At the HSE06 level, Na2Nb4O7(SeO3)4 (space group P-1, #2) shows a calculated lowest direct bandgap of 4.00 eV and a calculated fundamental gap including spin–orbit effects of 3.84 eV.
At the HSE06 level, Li3Cd2RhO6 (space group C2/m, #12) shows a calculated lowest direct bandgap of 0.75 eV.
At the HSE06 level, C15H12ClN3O5 (space group P21, #4) shows a calculated lowest direct bandgap of 2.38 eV and a calculated fundamental gap including spin–orbit effects of 2.38 eV.
According to r²SCAN+U, La4MnSi3O13 (space group P63, #173) has a calculated lowest direct bandgap of 4.49 eV.
At the HSE06 level, Y2MoO4(SeO3)2 (space group P-1, #2) shows a calculated lowest direct bandgap of 4.46 eV and a calculated fundamental gap including spin–orbit effects of 4.42 eV.
According to HSE06, Cs4FeSe4 (space group P42/nmc, #137) has a calculated lowest direct bandgap of 0.55 eV.
At the HSE06 level, CaNpTcO6 (space group P-31c, #163) shows a calculated lowest direct bandgap of 2.41 eV.
According to HSE06, Ba2P6O17 (space group P21, #4) has a calculated lowest direct bandgap of 7.44 eV and a calculated fundamental gap including spin–orbit effects of 7.44 eV.
According to HSE06, KCdZnBr5 (space group C2/c, #15) has a calculated lowest direct bandgap of 3.90 eV and a calculated fundamental gap including spin–orbit effects of 3.81 eV.
According to HSE06, Sr4As2Te (space group Fd-3m) has a calculated lowest direct bandgap of 1.87 eV, a calculated fundamental gap including spin–orbit effects of 1.82 eV and a calculated direct gap Eg,dir with spin-orbit coupling included of 1.82 eV.
According to r²SCAN, Cs2TlIn3F12 (space group R-3m, #166) has a calculated lowest direct bandgap of 4.50 eV and a calculated fundamental gap including spin–orbit effects of 4.37 eV.
According to HSE06, C13H12ClN3O3S (space group P-1) has a calculated lowest direct bandgap of 4.18 eV and a calculated fundamental gap including spin–orbit effects of 4.17 eV.